{"formula": "As3BIn2", "sg": "P3m1, no. 156", "case": "substitutional Cd impurity at the In site (CdIn) (site 4 of 4), 1 in 16", "xc": "PET-OMat-S (machine-learned potential)", "substitution energy E_sub [eV]": 0.40}
{"formula": "BaMnO8S2", "sg": "P321, no. 150", "xc": "LDA+U", "largest single-site spin moment (m_max) [μ_B]": 4.638}
{"formula": "VW", "sg": "Cmmm", "case": "(100) surface, 13.8 Å film", "xc": "r²SCAN+D3(BJ)-ATM", "density of states N(E) averaged over approximately E_F ± 0.2 eV [states/eV per atom]": 0.873, "DOS spin polarization near E_F [%]": 26.15, "largest single-site spin moment (m_max) [μ_B]": 1.828}
{"formula": "GaGePt", "sg": "F-43m, no. 216", "case": "substitutional Cu impurity at the Pt site (CuPt), 1 in 8", "xc": "DFT-r2SCAN", "unit-cell parameter a [Å]": 5.944, "mean distance between the dopant and its 8 nearest neighbours [Å]": 2.532, "change in cell volume per atom [%]": -1.220}
{"formula": "Mg2Ni3O8", "sg": "C2/m", "case": "Rh substituting for Ni (site 1 of 2), 1 in 6", "xc": "DFT-PBEsol", "remark": "doubtful", "calculated largest energy gap near the Fermi level [eV]": 0.246}
{"formula": "Pt3S4Se4Ta", "sg": "P3m1, no. 156", "case": "substitutional Br impurity at the S site (BrS) (site 4 of 4), 1 in 12", "xc": "HSE12s", "density of states N(E) averaged over approximately E_F ± 0.4 eV [states/eV per atom]": 0.146}
{"formula": "ordered Ba0.5Ca0.5Te2", "sg": "P4/nbm, no. 125", "xc": "DFT-HSE06", "calculated band gap [eV]": 0.88}
{"formula": "Li2Na2PbSb2", "sg": "R-3m, no. 166", "case": "(0001) facet, 8.4 Å film", "xc": "DFT-HSE06", "calculated band gap [eV]": 1.09}